compound & system & functional & remark & formation energy relative to the H-passivated site (q = -1) [eV] \\
\hline
O dangling bond (backed by one Ge) near the interface of GeO2 on Ge(110) & 1.6 Å into the a-GeO2 layer from interface 1, E_F at E_V(Ge), reference: H2 molecules & r²SCAN & one site in one model; a nearby site is lower; a lower state of another sort isn't counted; not checked against measurements & 1.63 \\